Calculated properties

GGA-PBEsol run on In₅Al₃As₆Sb₂ (P1), neutral antisite Sb on the In sublattice (Sb_In) (site 5 of 5), 32-atom supercell, elemental reference states finished: defect formation energy = 1.7 eV
LDA run on Rb2KTlBr4 (P2/m), neutral Rb vacancy (site 2 of 2), 32-atom cell, from the pure elements (remark: doubtful: it includes the strain energy of another functional's geometry) finished: defect formation energy = 4.5 eV
MACE-MPA-0 (machine-learned potential) run on Sc6PtSn2 (P31m), neutral Sc vacancy (14-fold site), 27-atom cell, from the pure elements finished: defect formation energy = 1.8 eV
GGA-PBEsol run on Hf3Zr3NiBi2 (P31m), neutral Hf vacancy, 27-atom cell, from the pure elements finished: defect formation energy = 2.9 eV
OFR2 run on Sc2CoSi2 (P4/mbm), neutral Sc vacancy, 30-atom cell, from the pure elements (remark: doubtful: it includes the strain energy of another functional's geometry) finished: defect formation energy = 3.2 eV
SevenNet-0 (machine-learned potential) run on BaCu₂In (R3̄m), neutral Ba vacancy (V_Ba), 32-atom supercell, elemental reference states finished: defect formation energy = 2.0 eV
rMS-RPBEl run on MnZnCr₄S₈ (F4̄3m), neutral S vacancy (V_S) (next to 3 Cr and 1 Zn), 28-atom supercell, elemental reference states (remark: doubtful: it includes the strain energy of another functional's geometry) finished: defect formation energy = 3.3 eV
r²SCAN run on CaB₂S₄ (Cc), neutral S vacancy (V_S) (site 2 of 4), 42-atom supercell, elemental reference states finished: defect formation energy = 3.3 eV
N12 run on Sc₂HfIr₂ (P3̄m1), neutral B interstitial (Bᵢ), 45-atom supercell, elemental reference states (remark: doubtful: it includes the strain energy of another functional's geometry) finished: defect formation energy = 0.2 eV
rev-vdW-DF2 run on HfZrSnN (P-6m2), neutral Zr-on-Hf antisite, 32-atom cell, from the pure elements (remark: doubtful: it includes the strain energy of another functional's geometry) finished: defect formation energy = -0.2 eV
MACE-MPA-0 (machine-learned potential) run on La4Zn3Bi8 (Fmm2), neutral Bi vacancy (site 2 of 3), 30-atom cell, from the pure elements finished: defect formation energy = 1.2 eV
GGA-PBEsol run on Ca₂IrCuN (P4/mmm), neutral N vacancy (V_N), 30-atom supercell, elemental reference states finished: defect formation energy = 3.1 eV
HSE06 run on FeCo₂ (R3m), neutral Co vacancy (V_Co) (6-fold site), Fe-rich limit, 24-atom supercell (remark: doubtful: it includes the strain energy of another functional's geometry) finished: defect formation energy = -1.0 eV
HSE06 run on Pd₅Zn (P6̄2m), neutral Zn vacancy (V_Zn), Pd-rich limit, 36-atom supercell (remark: doubtful: it includes the strain energy of another functional's geometry) finished: defect formation energy = 1.5 eV
AM05 run on BaMg2Ag4 (I4/mmm), neutral H interstitial, 28-atom cell, from the pure elements (remark: doubtful: it includes the strain energy of another functional's geometry) finished: defect formation energy = 0.0 eV
SOGGA11 run on GaAlSb2 (C222), neutral Ga-on-Al antisite (site 2 of 2), 24-atom cell, from the pure elements finished: defect formation energy = 0.4 eV